Calculated properties

With r2SCAN ΔSCF on r2SCAN+rVV10 geometries, we obtain for a C atom (in C8H25HfN4; bonded to 3 H and N; C-N 1.45 Å; one of 6 alike) of reacted Hf(NMe2)4 (turned into C8H25HfN4 (with H from the slab, on Hf and O)) on surface-hydroxylated m-HfO2(001) (7.6 OH_br/nm²) (coverage 0.95 per nm²) (remark: not checked against measurements; other products may be lower) a core-level C 1s binding-energy shift (relative to C bonded to 3 H and N in gaseous Hf(NMe2)4) of 0.05 eV, an initial-state part of the C 1s shift (relative to C bonded to 3 H and N in gaseous Hf(NMe2)4) of 0.96 eV and a final-state (screening) part of the C 1s shift (relative to C bonded to 3 H and N in gaseous Hf(NMe2)4) of -0.91 eV.

Calculations on gaseous MeNO2 (name: nitromethane) with CCSD(T)//ωB97X-D3(BJ) (remark: not checked against measurements) yield an anion vertical detachment energy of 0.78 eV.

Calculations on the point defect Ru(Al) in α-Al2O3 (net spin 2 μB at charge +1 and 1 μB at charge 0) with HSE06 yield a transition level above valence band (+1/0) of 2.71 eV and a transition level below conduction band (+1/0) of 5.40 eV.

Calculations on an F atom (in FN; bonded to N) of reacted NF3 (split into FN (on Si) and 2 × F (on Si)) on Si(100)-(2×1) with the dangling bond of every dimer atom saturated by one H (coverage 0.85 per nm²) with r2SCAN on r2SCAN+rVV10 geometries (remark: other products may be lower) yield a Bader charge of F (ground state) of -0.38 e.

Calculations on a Ga atom (with a share of the trapped electrons; neighbours O at 1.86, 1.87 and 2.00 Å; nearest metal In at 2.77 Å; 1.63 Å from the defect) at an O vacancy (charge 0; the missing O was bonded to 1 In and 1 Ga; nearest metals In at 1.6 Å, Ga at 1.6 Å, In at 3.2 Å, Zn at 3.6 Å and Ga at 3.8 Å) in amorphous InGaZnO4 with a low mass density of 4.75 g cm⁻³ with r²SCAN (remark: such values missed their lab check; a learned potential made the glass; the sign means little, as η is near 1) yield a quadrupole coupling C_Q of ⁷¹Ga of 17.6 MHz and a field-gradient asymmetry η of 0.95.

Calculations on monoclinic ZrO2 (P21/c) containing Ta substituents at 12.5% of cation sites, with charge neutrality kept by cation vacancies at 3.12% of cation sites (stress-free, one quasi-random Zr27Ta4O64 cell) with r2SCAN+rVV10 (remark: not checked against measurements) yield a calculated band gap (counting any defect levels) of 3.96 eV.

Calculations on a pair of substitutional W and P atoms on the Cu sublattice of cubic Cu (space group Fm-3m) (108-site supercell) with r²SCAN (remark: not checked against measurements; only an order of magnitude, with no vibrational entropy) yield a log10 of the equilibrium pairing constant (the pairs' concentration over the product of the lone atoms', all per host atom, in dilute solution at 100 °C) of 6.2 and a log10 of the equilibrium pairing constant (the pairs' concentration over the product of the lone atoms', all per host atom, in dilute solution at 400 °C) of 3.9.

With ωB97M-V//ωB97X-D3(BJ), we obtain for gaseous CoCl3 (name: cobalt trichloride) a ground-state spin multiplicity of 5.

With B3LYP-D4/C-PCM, we obtain for the fourth transition state in the aqueous cleavage of the Si-Si bond of SiHF2-SiH3 (a cluster model of silicon) by HF2⁻ (3 further explicit waters, etchant at 1 mol/L, associative path; at this point: 2 H transfers) a Si-Si distance (bond to the leaving group) of 5.104 Å and a magnitude of the imaginary frequency of 588 cm-1.

With PBE0-D3(BJ)//ωB97X-D3(BJ), we obtain for the gas-phase ion-pair dissociation e⁻ + C5F10O → (CF3)2CFC(O)CF2⁺ + F⁻ + e⁻ (parent molecule: perfluoro(3-methyl-2-butanone)) (remark: not checked against measurements) a thermochemical threshold energy at 0 K of 10.76 eV.

With HSE06, we obtain for the point defect Ru(i) in cubic BN (space group F-43m) (remark: a lower state may be missing; a charge may not be stable; this method missed its lab check on levels) a zero phonon line (hole capture at charge +1) of 3.63 eV, a relaxation energy (hole capture at charge +1) of 0.74 eV, a mean phonon energy (hole capture at charge +1) of 112 meV, a lower bound on the Huang Rhys factor (hole capture at charge +1) of 6.7, a classical barrier to nonradiative capture (hole capture at charge +1) of 2.80 eV and an emission peak if radiative (hole capture at charge +1) of 2.88 eV.

Calculations on a Cl atom (in Cl3H3HfO4Ta; bonded to Hf; accepting an H bond from O; one of 3 alike) of the adsorbed product of the step Ta-O-H* + HfCl4 → Ta-O-HfCl3* + HCl (earlier: TaCl5 binds at O-H and loses Cl as HCl, then H2O replaces the grafted group's Cl with OH, releasing HCl (four times)) on α-cristobalite SiO2(101) with 4.9 single silanols per nm² (coverage 0.61 per nm²) with HSE06 ΔSCF on r2SCAN+rVV10 geometries (remark: its lab check passed, but had no case like this; the product may have lower forms) yield a core-level Cl 2p3/2 binding energy (from the vacuum level of the adsorbate-free surface, calibrated to one measured line) of 204.47 eV.

Calculations on [Zn(H2NSO3)(H2O)5]⁺ in aqueous solution (octahedral, singlet, ligand bound by 1 amide N; ligand, in any protonation state: sulfamate) with B3LYP-D4/C-PCM with 12 explicit outer waters (remark: a structure keeps a stray imaginary mode) yield a mean bond length from Zn to the ligand's amide N of 2.226 Å, a mean bond length from Zn to water of 2.146 Å, a number of hydrogen bonds donated to the outer waters of 10 and a number of hydrogen bonds accepted from the outer waters of 4.

Calculations on the product complex of the gas-phase reaction CH3CH2OH + Si(O)(OSiH3)3 → CH2CH2OH + Si(OH)(OSiH3)3 (doublet; second reactant: a molecular model of a non-bridging oxygen, which is an Si-O radical; surface modeled: silica) with PW6B95-D3(BJ)//ωB97X-D3(BJ) (remark: not checked against measurements) yield an enthalpy at 298 K relative to the separated reactants of -113.2 kJ/mol.

Calculations on the ligand exchange reaction [Ga(H2O)6]³⁺ + HS⁻ → [Ga(HS)(H2O)5]²⁺ + H2O in water (ligand, in any protonation state: sulfide) with PBE0-D3(BJ)/SMD//B3LYP-D4 with 12 explicit outer waters (remark: the same calculation in ωB97M-V/SMD missed its lab check; the method's mean absolute error on like measurements is 2.2 log units) yield a log10 of the binding constant at 25 °C of 5.3.

With ωB97M-V/SMD//B3LYP-D4, we obtain for the fourth transition state in the aqueous cleavage of the Ge-Ge bond of GeF3-GeH3 (a cluster model of germanium) by F⁻ (3 further explicit waters, etchant at 1 mol/L, associative path; at this point: 2 H transfers) an intrinsic atomic orbital charge on the central Ge of 1.93 e and an intrinsic atomic orbital charge on the leaving Ge of -0.32 e.